First-principles data

1. amorphous In-Ga-Zn oxide (In:Ga:Zn = 5:1:6), Zn atom (bonded to 4 O; to 5 O without the defect; 2.58 Å from the defect) at an O vacancy (charge 0; the missing O was bonded to 1 In and 3 Zn; nearest metals In at 1.5 Å, Zn at 1.8 Å, Zn at 1.9 Å, Zn at 2.6 Å and Zn at 3.0 Å): r2SCAN (remark: not checked against measurements; a learned potential made the glass; with the core hole its sign may differ) initial-state Zn 1s binding energy relative to the average for zinc in the defect-free film 0.47 eV, initial-state zinc 1s core-electron binding energy minus that of the same atom without the defect 0.25 eV
2. amorphous Ta2O5 with 4.7 OH per nm², carrying the product of O-H* + Ru(dmbd)(CO)3 → O-Ru(CO)3(dmbd·H)*, reaction Ru(CO)3(dmbd·H)* + H2 → RuH(CO)3* + dmbd·H2, cell footprint 1.27 nm², gas pressure set to 10 Pa: transition-state theory on ωB97M-V//r2SCAN+rVV10 (remark: not checked against measurements; one patch of a glass that a learned potential made; the precursor's own reaction is doubtful; the slab has a lower form) Arrhenius-form activation energy for release of the gaseous product from the surface at 250 °C 0.93 eV, log10 of the desorption rate constant of the gaseous product in s⁻¹ at 250 °C 9.2
3. amorphous InGaO_x (In/Ga = 1/2), In atom (with a share of the trapped electrons; neighbours O at 2.22, 2.27, 2.29, 2.31, 2.35 and 2.44 Å; nearest metal Ga at 2.62 Å; 2.78 Å from the defect) at interstitial H (charge -1; as a hydroxyl; nearest metals Ga at 2.3 Å, Ga at 2.6 Å, Ga at 2.7 Å, In at 2.8 Å and Ga at 3.1 Å): LAK on r2SCAN geometries (remark: such values missed their lab check, which had only other elements; a learned potential made the glass; metals trap two of the electrons, and in HSE06 such forms are almost never as stable as charge +1; includes a lasting rearrangement of the glass) nuclear quadrupole interaction constant C_Q(¹¹⁵In) -277 MHz, EFG asymmetry parameter η 0.38
4. amorphous GaZnO_x (Ga/Zn = 2/1), H atom (neighbours Ga at 1.62 Å (which has 4 O); nearest O at 2.58 and 2.63 Å) at an O vacancy holding one H (charge -1; as H on metal; the missing O was bonded to 3 Ga; nearest metals Ga at 1.8 Å, Ga at 2.4 Å, Ga at 2.5 Å, Ga at 2.6 Å and Zn at 3.0 Å): LAK on r2SCAN geometries (remark: such values missed their lab check, which had only other elements; a learned potential made the glass; metals trap two of the electrons, and in HSE06 such forms are almost never as stable as charge +1) C_Q(²H) 0.062 MHz, EFG asymmetry parameter η 0.13
5. CCHCHCCC adsorbed on Al/Ir-terminated IrAl(110): rev-vdW-DF2 (remark: this method missed its lab check) ΔE$_{form}$ (ref. CH$_{4}$(g) and H$_{2}$(g)) 8.49 eV
6. cubic zinc-blende GaN with 25% of the cations substituted by Zn and 25% by Zr, zero stress, one Ga$_{24}$Zn$_{12}$Zr$_{12}$N$_{48}$ special quasirandom structure (SQS): r2SCAN+rVV10 effective coordination of N atoms 3.9, mean interatomic distance from N to its bonded neighbors 2.002 Å
7. 4H-SiC (space group P63mc), As on Si's site next to interstitial N, 4H polytype, charge +1, spin 1/2, on the quasi-cubic site of Si, about C1 symmetry, nucleus: As with 4 C at 1.84 to 1.92 Å, part of the defect, 1.84 Å from the atom with the most spin: HSE06 (remark: the isotropic part lacks core polarization; in a test radical the isotropic part was over 25% off the all-electron value) ⁷⁵As isotropic hfcc -78.8 MHz, ⁷⁵As anisotropic hyperfine constant b (A∥ = a + 2b) -5.79 MHz
8. elementary step SiF$_{2}$(CH$_{3}$)$_{2}$* + * → SiF(CH$_{3}$)$_{2}$* + F* on W(110): optB88-vdW//rev-vdW-DF2 (remark: the same calculation in rev-vdW-DF2 missed its lab check; DFT didn't follow the whole path) activation energy from the adsorbed reactant 0.37 eV, E$_{TS}$ relative to the gas-phase reactant -0.16 eV
9. orthorhombic Hf$_{0.5}$Zr$_{0.5}$O$_{2}$(100) film on an amorphous SiO$_{2}$ substrate, O atom (bonded to 2 Hf at 2.10 to 2.33 Å and 2 Zr at 2.11 to 2.23 Å; 2.1 Å from the defect's centre; 3.0 Å into the orthorhombic Hf0.5Zr0.5O2 from the interface) at interstitial H (charge -1; 3.4 Å into the orthorhombic Hf0.5Zr0.5O2 from the interface) in a stack: HSE06 (remark: one small model of the interface; the alloy is an ordered stand-in) IAO atomic charge of oxygen in the electronic ground state -0.78 e
10. zinc-blende gallium monoarsenide, B dopant on a Ga site, charge state 0, 1×10²⁰ defects per cm³: r2SCAN + T-matrix and Boltzmann transport (remark: this method missed its lab check) ⟨τ$_{ph}$-def⁻¹⟩ at 0.5 THz (IFC perturbation only) 0.0079 ns⁻¹, ⟨τ$_{ph}$-def⁻¹⟩ at 1 THz (IFC perturbation only) 0.15 ns⁻¹, ⟨τ$_{ph}$-def⁻¹⟩ at 1.5 THz (IFC perturbation only) 1.4 ns⁻¹, ⟨τ$_{ph}$-def⁻¹⟩ at 2 THz (IFC perturbation only) 12 ns⁻¹, ⟨τ$_{ph}$-def⁻¹⟩ at 3 THz (IFC perturbation only) 57 ns⁻¹, ⟨τ$_{ph}$-def⁻¹⟩ at 4 THz (IFC perturbation only) 4.3 ns⁻¹
11. SiH$_{2}$I$_{2}$ adsorbed on bare TiSi$_{2}$(001), Strukturbericht type C54, associative (non-dissociative) adsorption at 0.64 nm⁻²: rev-vdW-DF2 (remark: the thin slab distorts; the surface is metastable, as it has a lower form; at best metastable, as a reacted form is lower in r2SCAN+rVV10) closest bonding distance of adsorbate I to surface Ti 2.86 Å
12. amorphous GaZnO_x (Ga/Zn = 5/1), Ga atom (neighbours O at 1.80, 1.82, 1.84 and 1.88 Å; nearest metal Ga at 3.01 Å; 4.89 Å from the defect) at an O vacancy (charge +1; the missing O was bonded to 3 Ga; nearest metals Ga at 1.8 Å, Ga at 2.1 Å, Ga at 2.6 Å, Ga at 3.1 Å and Ga at 3.1 Å): HSE06 on r2SCAN geometries (remark: not checked against measurements; a learned potential made the glass; this method's Ga and In couplings were 30 to 70% too small in two measured radicals; the isotropic part lacks core polarization; this form is never the stable one in HSE06) a$_{iso}$ for ⁶⁹Ga 22.1 MHz, principal hyperfine parameter A$_{ii}$(⁶⁹Ga), smallest by absolute value 20.8 MHz, intermediate-magnitude principal value of the ⁶⁹Ga hyperfine tensor 21.3 MHz, ⁶⁹Ga hyperfine coupling A$_{zz}$ (largest-magnitude principal value) 24.3 MHz
13. elementary step RhO(CH$_{2}$CHCHCH$_{2}$)* + * → Rh(CH$_{2}$CHCHCH$_{2}$)* + O* on Rh(111): rev-vdW-DF2 (remark: the saddle has no imaginary mode on a rigid slab; DFT didn't follow the whole path) Rh-O bond length in the transition state (breaking bond) 2.17 Å, net charge on the adsorbate at the saddle point (Bader partitioning) -0.59 e, ΔE$_{ZPE}$‡ for the forward reaction -0.01 eV
14. AlN, layered hexagonal, buckling suppressed by constraint, cation-site dopants Ca (8.33%) and Si (8.33%), -3% biaxial strain relative to the wurtzite phase's (0001) plane, one Al$_{40}$Ca$_{4}$Si$_{4}$N$_{48}$ SQS cell: r2SCAN+rVV10 effective coordination of N atoms 3.4, mean interatomic distance from N to its bonded neighbors 1.834 Å
15. short-circuited Pt(001)/PbTiO$_{3}$(001)/Pt(001) capacitor with a tetragonal P4mm film, 16 cation planes thick, ending in TiO2 below and PbO above, fcc Pt strained to fit the film, abrupt single-domain model, polarized away from the top interface: LDA on r2SCAN+rVV10 geometries (remark: not checked against measurements; a band edge is near the Fermi level in r2SCAN+rVV10, so carriers may spill into the film) out-of-plane internal field E$_{int}$ in the film (positive if parallel to the polarization) -3.4 MV/cm
16. an isolated pair of neutral Zr and Ag atoms, lowest electronic state found, spin-unrestricted: scalar-relativistic ωB97M-V (remark: unlike r2SCAN's) N↑ − N↓ at 0.4 Å separation 1, N↑ − N↓ at 0.45 Å separation 3, N↑ − N↓ at 0.6 Å separation 3